[AM05] SrYCoO4 [No. 65], ordered, space group Amm2, 67% unlike pairs: magnetic moment per atom = 0.05 Bohr magnetons per atom
[DFT-PBE] Y3Mn4Si4 [No. 71]: magnetic moment per atom = 0.00 Bohr magnetons per atom